DFT results

| compound | symmetry | system | theory | remark | result |
|---|---|---|---|---|---|
| Ti2RhIr5 | Amm2, No. 38 | - | DFT (r2SCAN) | - | electric field gradient asymmetry η at the rhodium nucleus 0.15 |
| ScMnRu2 | P4/mmm, No. 123 | - | r2SCAN+SOC | - | Sc orbital magnetic moment (spin quantization axis along c) 0.003 μB; Ru orbital magnetic moment (spin quantization axis along c) 0.052 μB; mL(Sc) with spins along the a direction 0.003 μB; mL(Mn) with spins along the a direction 0.026 μB; mL(Ru) with spins along the a direction 0.040 μB |
| MnTiS3 | R-3, No. 148 | - | r2SCAN+SOC | - | magnetic anisotropy energy density 0.0024 MJ/m³; magneto-crystalline anisotropy energy E_MCA 0.0014 meV per magnetic atom |
| VCrPd | P4/nmm, No. 129 | - | r2SCAN+SOC | - | Cr orbital magnetic moment (spin quantization axis along c) -0.012 μB; mL(Cr) with spins along the a direction -0.010 μB |
| AgInW2O8 | P2/c, No. 13 | Nb_W center, in the growth environment that most promotes this defect | r2SCAN with HSE06 band edges | further charges may be stable | formation energy at the VBM for charge state 0 1.35 eV; formation energy at the VBM for charge state -1 2.30 eV |
| VFeIrZn | F-43m, No. 216 | 193Ir Mössbauer spectrum | DFT (r2SCAN) | - | ΔEQ(Ir) 0.16 mm/s; EFG tensor eigenvalue Vzz for Ir 1.05 ×10²¹ V/m²; electric field gradient asymmetry η at the iridium nucleus 0.00 |
| CrSbS4 | C2/m, No. 12 | - | DFT (r2SCAN) | - | magnon energy bandwidth 54 meV |
| MgP4O11 | P21/c, No. 14 | electrons | r2SCAN+SOC | - | (S²σ/τ)_max at T = 300 K 3.2 ×10¹⁰ W/(m K² s); (S²σ/τ)_max at T = 600 K 8.5 ×10¹⁰ W/(m K² s); (S²σ/τ)_max at T = 900 K 14 ×10¹⁰ W/(m K² s) |